tetragonal Hg4MgS5 [I-4m2, tetragonal], negative charge carriers (e⁻)
functional: HSE06+SOC
absolute Seebeck coefficient S(T = 900 K) at doping level N = 1e+18 cm⁻³: -369 μV/K
absolute Seebeck coefficient S(T = 900 K) at doping level N = 1e+19 cm⁻³: -188 μV/K
absolute Seebeck coefficient S(T = 900 K) at doping level N = 1e+20 cm⁻³: -63 μV/K

ScCo2Si2 [I4/mmm]
functional: r²SCAN
Tc (μ* = 0.10): 0.00 K
Tc (μ* = 0.16): 0.00 K